Simulation summary

At the a photodiode's simulation (drift-diffusion, with HSE06's gap and AMSET on r²SCAN's bands) level, BeIrSbTe₂ [#29] (wavelength: 430, thickness: 500, diameter: 20, bias: 1.2, gap: HSE06, bands: semilocal) shows a photodiode bandwidth of 16.58 GHz, a quantum efficiency at 430 nm of 100 %, a bandwidth-efficiency product of 16.58 GHz and a saturation current density of 2518.5 A/cm².
At the a photodiode's simulation (drift-diffusion, with HSE06's gap and carriers and r²SCAN's spectrum) level, CsZnInAs₂ [#12] shows a photodiode bandwidth of 3.33 GHz, a bandwidth-efficiency product of 3.11 GHz, a saturation current density of 757.5 A/cm² and a quantum efficiency at 850 nm of 93 %.
At the a photodiode's simulation (drift-diffusion, with HSE06's gap and carriers and r²SCAN+rVV10's spectrum) level, Rh₂Sn₃S₃ [#148] (wavelength: 980, thickness: 1500, diameter: 20, bias: 2, gap: HSE06, bands: hse06) shows a photodiode bandwidth of 7.74 GHz, a quantum efficiency at 980 nm of 94 %, a bandwidth-efficiency product of 7.31 GHz and a saturation current density of 1399.5 A/cm².
According to a photodiode's simulation (drift-diffusion, with HSE06's gap and carriers and r²SCAN+rVV10's spectrum), Rb₂Ce₂S₅ [#64] has a photodiode bandwidth of 0.64 GHz, a bandwidth-efficiency product of 0.64 GHz, a saturation current density of 92.8 A/cm² and a quantum efficiency at 850 nm of 100 %.
At the a photodiode's simulation (drift-diffusion, with HSE06's gap and carriers and r²SCAN's spectrum) level, In₂Al₃BiSb₄ [#160] (wavelength: 980, thickness: 1000, diameter: 20, bias: 1, gap: HSE06, bands: hse06) shows a photodiode bandwidth of 44.01 GHz, a quantum efficiency at 980 nm of 85 %, a bandwidth-efficiency product of 37.23 GHz and a saturation current density of 3795.0 A/cm².
According to a photodiode's simulation (drift-diffusion, with HSE06's gap and AMSET on r²SCAN's bands), ZnGeSe3 [I-42d] (wavelength: 470, thickness: 500, diameter: 20, bias: 1.2, gap: HSE06, bands: semilocal) has a photodiode bandwidth of 30.59 GHz, a quantum efficiency at 470 nm of 100 %, a bandwidth-efficiency product of 30.45 GHz and a saturation current density of 4616.6 A/cm².
At the a photodiode's simulation (drift-diffusion, with HSE06's gap and carriers and r²SCAN+rVV10's spectrum) level, RuAs₄ [#2] (wavelength: 980, thickness: 1000, diameter: 20, bias: 1, gap: HSE06, bands: hse06) (remark: for evenly absorbed light, since the calculation absorbs none) shows a photodiode bandwidth of 15.69 GHz and a saturation current density of 2824.2 A/cm².
According to a photodiode's simulation (drift-diffusion, with HSE06's gap and AMSET on r²SCAN's bands), Be₂SeS [#31] (wavelength: 248, thickness: 2000, diameter: 50, bias: 3, gap: HSE06, bands: semilocal) has a photodiode bandwidth of 16.95 GHz, a quantum efficiency at 248 nm of 72 %, a bandwidth-efficiency product of 12.16 GHz and a saturation current density of 1529.0 A/cm².
At the a photodiode's simulation (drift-diffusion, with HSE06's gap and carriers and r²SCAN+rVV10's spectrum) level, Ga₂GeAs₂ [#44] (wavelength: 850, thickness: 800, diameter: 10, bias: 2.8, gap: HSE06, bands: hse06) shows a photodiode bandwidth of 87.02 GHz, a quantum efficiency at 850 nm of 82 %, a bandwidth-efficiency product of 71.56 GHz and a saturation current density of 35765.3 A/cm².
At the a photodiode's simulation (drift-diffusion, with HSE06's gap and AMSET on r²SCAN's bands) level, MgZnGe₂As₄ [#82] (wavelength: 630, thickness: 500, diameter: 5, bias: 0, gap: HSE06, bands: semilocal) shows a photodiode bandwidth of 135.80 GHz, a quantum efficiency at 630 nm of 98 %, a bandwidth-efficiency product of 132.62 GHz and a saturation current density of 22115.8 A/cm².
According to a photodiode's simulation (drift-diffusion, with HSE06's gap and carriers and r²SCAN's spectrum), LiSnS [#12] (wavelength: 980, thickness: 1500, diameter: 20, bias: 2, gap: HSE06, bands: hse06) has a photodiode bandwidth of 11.69 GHz, a quantum efficiency at 980 nm of 100 %, a bandwidth-efficiency product of 11.69 GHz and a saturation current density of 690.7 A/cm².
At the a photodiode's simulation (drift-diffusion, with HSE06's gap and AMSET on r²SCAN's bands) level, InGaSe₃ [#9] (wavelength: 470, thickness: 400, diameter: 20, bias: 0.8, gap: HSE06, bands: semilocal) shows a photodiode bandwidth of 18.07 GHz, a quantum efficiency at 470 nm of 94 %, a bandwidth-efficiency product of 17.06 GHz and a saturation current density of 4155.0 A/cm².
At the a photodiode's simulation (drift-diffusion, with HSE06's gap and AMSET on r²SCAN's bands) level, HgZnSe₂ [#33] (wavelength: 670, thickness: 2500, diameter: 30, bias: 5, gap: HSE06, bands: semilocal) shows a photodiode bandwidth of 17.75 GHz, a quantum efficiency at 670 nm of 100 %, a bandwidth-efficiency product of 17.75 GHz and a saturation current density of 1568.7 A/cm².
At the a photodiode's simulation (drift-diffusion, with HSE06's gap and AMSET on r²SCAN's bands) level, K₂MgH₄ [#139] (wavelength: 248, thickness: 2000, diameter: 50, bias: 3, gap: HSE06, bands: semilocal) shows a photodiode bandwidth of 12.17 GHz, a quantum efficiency at 248 nm of 100 %, a bandwidth-efficiency product of 12.12 GHz and a saturation current density of 930.7 A/cm².
According to a photodiode's simulation (drift-diffusion, with HSE06's gap and AMSET on r²SCAN's bands), Hf₃O₃N₂ [#63] (wavelength: 248, thickness: 2000, diameter: 50, bias: 3, gap: HSE06, bands: semilocal) has a photodiode bandwidth of 2.86 GHz, a quantum efficiency at 248 nm of 100 %, a bandwidth-efficiency product of 2.86 GHz and a saturation current density of 321.3 A/cm².
At the a photodiode's simulation (drift-diffusion, with HSE06's gap and carriers and r²SCAN's spectrum) level, RaCeN₂ [#8] (wavelength: 850, thickness: 1500, diameter: 20, bias: 2, gap: HSE06, bands: hse06) shows a photodiode bandwidth of 2.80 GHz, a quantum efficiency at 850 nm of 93 %, a bandwidth-efficiency product of 2.60 GHz and a saturation current density of 3433.8 A/cm².